r2SCAN gives HgTi$_{3}$N (Pm$\bar{3}$m) a density of 8.26 g/cm^3, an energy above the convex hull of competing phases of -49 meV per atom, a cohesive energy of 4.83 eV/atom and a DOS at E$_{F}$ of 0.59 per eV per atom.

r2SCAN predicts that SnPdSc (P$\bar{6}$2m) has a volume of 19 Å³/atom.

r2SCAN+rVV10 gives Rb4PdC16Cl6 (Cm) a density of 2.86 g/cm^3, an energy above the convex hull of competing phases of 31 meV per atom and a cohesive energy of 5.89 eV/atom.

r2SCAN+rVV10 predicts that Cr2S3 (P-31c) (remark: the magnetic order is undecided) has a maximum on-site magnetic moment of 2.63 μB, a net magnetization of 0.00 T and an energy advantage of parallel spin alignment over the best alternative arrangement of -28 meV per magnetic atom. Experiment gives Cr2S3 (β, R-3) an ordered moment of 1.82 μB (for Cr, 4.2 K, Cr III site).

PBEsol, fully quasi-harmonic predicts that AlYTeO$_{6}$ (P312) has a full-QHA α$_{V}$/3 at 300 K (PBEsol) of 5.2 ppm/°C.

PBE gives TiFeH6 (F-43m) a formation energy per atom of -0.1 eV/atom.

r2SCAN gives TmAgSn (P-62m) a formation energy per atom of -0.6 eV/atom.

r2SCAN gives Co$_{3}$Li$_{6}$I$_{14}$ (P$\bar{1}$) a volume of 31 Å³/atom.